Computed values

Task: estimate the PBEsol result for rhombohedral ordered Ge0.125Si0.875 in R3 (+1.6% biaxial strain in the (0001) plane).
Answer: (0001) out-of-plane strain -0.911 %